Crystal & Space group & Method & Density of states within about 0.2 eV of the Fermi level [states/eV per atom] & Mean Fermi velocity [10⁵ m/s] \\
\hline
HfAgSi & P$\bar{6}$m2 & rev-vdW-DF2 & 0.552 & 2.799 \\